Simulation summary

| compound | symmetry | method | result |
|---|---|---|---|
| PdIrTe3 | Cmc21 | r2SCAN | elastic constant (C11) 174 GPa; elastic constant (C12) 84.5 GPa; elastic constant (C13) 77.2 GPa; elastic constant (C22) 155 GPa; elastic constant (C23) 83.9 GPa; elastic constant (C33) 134 GPa |
| Mg4Pd3Ag | R-3m | r2SCAN | elastic constant (C11) 156 GPa; elastic constant (C12) 71.6 GPa; elastic constant (C13) 55.7 GPa; elastic constant (C33) 170 GPa; elastic constant (C44) 27.3 GPa; elastic constant (C14) -21.0 GPa |
| Pd4Au3Zn2 | C2/m | r2SCAN | elastic constant (C44) 52.9 GPa; elastic constant (C55) 29.5 GPa; elastic constant (C66) 58.8 GPa; elastic constant (C15) 9.7 GPa; elastic constant (C25) -0.4 GPa; elastic constant (C35) -17.3 GPa |
| Na3GaSe3 | P21/c | r²SCAN+rVV10 | elastic constant (C46) 3.5 GPa |